Calculations on the recoil ejection of O from the surface of initially bare cubic TaN(100), then modified (N replaced by O: 1.3 per nm²) (kick along the outward normal to the O atom, which has 1 O-Ta bond to the surface and is outermost, 0.77 nm² cell at 0 K) with r²SCAN yield an O–Ta bond length to the surface before the recoil of 1.73 Å, a pre-kick Bader charge of the kicked O of -0.96 e and an avg. Bader charge (bonded Ta neighbors, pre-kick) of 2.46 e.